Calculated properties

| Crystal | Space group | Case | Method | Remark | Result |
|---|---|---|---|---|---|
| bare (110)-oriented Ta | - | band of the C-H stretch of CH bonded to two C and two Ta (4 modes per cell) at the reacting site after the step RuCp2 → Ru(C5H5)* + C5H5*, cell area 1.2 nm² | DFT (PBEsol) | not checked against measurements; the product may have lower forms | infrared intensity I⊥ (per cell, field perpendicular to the surface plane) 0.9 km/mol |
| O diffusion along the coincidence interface of Cu(001) with TiN(001) | - | 13:9 surface unit cells, twist angle 33.7°, in-plane strain in TiN of 1.5% and 1.5% | r2SCAN meta-GGA | this method missed its lab check; an idealized interface | O_i migration barrier, [110] direction 1.11 eV; O_i migration barrier, [-110] direction 1.11 eV |
| V_Si(H)_2 complex in the near-interface region of HfSiO4 on Si(001) | - | 3.1 Å below the upper HfSiO4/Si(001) interface (interface 1), in the Si | r2SCAN meta-GGA | one site in one model; includes a wider rearrangement of the stack; the defect moves or rebonds away from this site; not checked against measurements | binding energy of 2 H relative to free atoms (positive = bound), in charge state 0 before and after 5.08 eV; binding energy of 2 H relative to free atoms (positive = bound), in charge state -1 before and after 5.14 eV; binding energy relative to 2 free H atoms (positive if bound), Fermi level at the VBM of Si 5.08 eV; energy released on binding 2 free H atoms, EF at mid-gap of Si 5.08 eV; energy released on binding 2 free H atoms, EF = E_CBM of Si 5.08 eV |
| Au at the (530)[001] Σ17 symmetric tilt GB in bcc Mo | - | A = 0.87 nm² per solute | r2SCAN meta-GGA | only its sign was checked against measurements | change in ideal work of separation per segregant atom, Rice-Wang thermodynamic model, segregant at its most favourable site on either fracture surface (negative if embrittling) -1.36 eV; ΔW_sep (solute at its lowest-energy fracture-surface site) -0.25 J/m2 |
| amorphous In-Zn mixed oxide with a molar In-to-Zn ratio of 1:5 | - | O atom (bonded to 3 In and 1 Zn; 2.74 Å from the defect) at an O vacancy with one H 2.6 Å away (charge +1; as H on metal; the missing O was bonded to 1 In and 3 Zn; the metals nearest to the vacant site are Zn at 2.4 Å, Zn at 2.6 Å, Zn at 2.7 Å, In at 2.9 Å and Zn at 3.1 Å) | r2SCAN meta-GGA | not checked against measurements; a learned potential made the glass; includes a lasting rearrangement of the glass; without the cell's charged background, about 0.2 eV higher per unit of positive charge; with the core hole its sign may differ | O 1s BE shift (initial state only) vs. mean O BE of the defect-free film 0.11 eV; O 1s binding energy shift in the initial-state approximation, relative to the same atom without the defect 0.22 eV |
| hydroxylated α-Al2O3(0001) with 15.3 bridging OH per nm² | - | reaction O-Ta(NtBu)(NEt2)2* + H2O → O-Ta(NtBu)(NEt2)(OH)* + HNEt2 (co-reactant's ligand exchange; following O-H* + Ta(NtBu)(NEt2)3 → O-Ta(NtBu)(NEt2)2* + HNEt2; the grafted Ta is bonded to one O and two OH of the surface), 1.37 nm² supercell | RPBE//r2SCAN+rVV10 | not checked against measurements | reaction energy from separated reactants to separated products -1.48 eV; reaction energy ΔE at the best site sampled, with reactants and products at infinite separation -1.79 eV; ΔE_rxn from separated reactants to products still adsorbed on the surface 0.32 eV |
| elementary step SiH3Cl* → SiH2Cl* + H* on TaSi2(10-12) (Si termination) with N(CH3)2 pre-adsorbed at 3.9 per nm² | - | surface cell area 1.53 nm² | optB88-vdW//rev-vdW-DF2 | the same calculation in rev-vdW-DF2 missed its lab check on clean surfaces' barriers; the surface itself rearranges; the layer rearranges into a higher form than its reference, and a lower one may exist; the saddle has no imaginary mode on a rigid slab | reverse activation energy relative to the separately adsorbed products 0.64 eV |
| HfO2 | Pca21 | interstitial O next to interstitial O, charge -1, spin 1/2, about C1 symmetry, nucleus: O with 1 O at 2.01 Å and 3 Hf at 2.05 to 2.47 Å, part of the defect and with the most spin | DD-PBE0 on HSE06 geometries | this charge is never the stable one; the electron may be partly the host's own | ¹⁷O isotropic hyperfine coupling constant -58.8 MHz; axial component of the ¹⁷O hyperfine tensor, (A∥ − A_iso)/2 -89.1 MHz; ¹⁷O CQ -8.05 MHz; local spin population from Voronoi analysis 0.541 electrons |
| α-quartz SiO2 | P3221 | S on O's site next to Zr on Si's site, charge +3, C1 symmetry | PBEsol at r2SCAN's lattice | - | d(S–O) at the defect 1.609 angstrom |
| homogeneous gas-phase protolytic reaction between Mo(CH2CHCH2)4 and HCl producing Mo(CH2CHCH2)3Cl and CH3CHCH2 | - | - | PW6B95-D3(BJ)//ωB97X-D3(BJ) | the same calculation in ωB97M-V missed its lab check on transition metals' reaction enthalpies | ΔH of reaction at 298 K -58.2 kJ mol⁻¹ |
| diamond-cubic Ge | Fd-3m, no. 227 | vacancy–F defect pair (V_Ge–F_i), ground-state configuration in each charge state | HSE06 hybrid DFT | - | lowest eigenvalue of the elastic dipole tensor in charge state +1, with the Fermi level at the VBM (positive for lattice expansion) -8.3 eV; middle of the three eigenvalues of the elastic dipole P, charge state q = +1, Fermi level pinned at the VBM, P > 0 for expansion -1.4 eV; highest elastic dipole principal value for the defect with charge +1, Fermi level at the top of the valence band (expansion positive) 7.0 eV |
| galena (PbS) | Fm-3m, no. 225 | substitutional C impurity at the Pb site (C_Pb) | HSE06 hybrid DFT | this charge state isn't settled | d_min(C–S), q = +2 1.70 angstrom; off-center distance of the C dopant, charge state +2 1.43 angstrom |
| β-Si3N4(0001) surface terminated with 6.0 NH2 and 6.0 NH per nm² | - | band of the rock of NH2 bonded to two Si (one mode per cell) at the reacting site before the step N-MoF5* + N2H4 → N-MoF4(NHNH2)* + HF (earlier: MoF6 binds at N-H and loses F as HF; one surface proton had also moved), cell area 1.5 nm² | DFT (PBEsol) | not checked against measurements | infrared intensity I⊥ (per cell, field perpendicular to the surface plane) 4.6 km/mol |
| HfZrO4 | Pc | F on O's site next to La on Hf's site, polar orthorhombic phase, Hf and Zr in alternate (001) planes, charge 0, on the O site with 2 Hf at 2.04 to 2.13 Å and 1 Zr at 2.17 Å, atom: Hf with 6 O at 2.08 to 2.23 Å and 1 F at 2.10 Å, 2.1 Å from the defect | r2SCAN ΔSCF | such values missed their lab check, which had only other elements; the frozen core may make Hf's shifts 10 to 20% too large | Hf 4f BE shift vs. pristine crystal 0.30 eV; initial-state component of the hafnium 4f XPS chemical shift, referenced to the defect-free host 0.26 eV; final-state contribution to the Hf 4f core-level shift relative to the perfect crystal 0.04 eV |
| bond scission CH3CH2I(a) → CH2CH2I(a) + H(a) on Ru(0001) with an ethylbenzene adlayer of 1.3 molecules/nm² | - | 1.59 nm² cell, PhEt: ethylbenzene | RPBE//rev-vdW-DF2 | any barrier to entering the layer is left out; a reactant or product has no intact minimum; further bonds break past the saddle | apparent activation energy relative to the gas-phase reactant 0.07 eV |
| periclase (MgO) | - | substitutional Cu impurity at the Mg site (Cu_Mg), charge +1, spin 1, about Oh symmetry, nucleus: Mg with 6 O at 2.08 to 2.11 Å, 2.98 Å from the atom with the most spin, mean of 12 alike | r2SCAN on HSE06 geometries | - | local spin population from Voronoi analysis -0.002 electrons |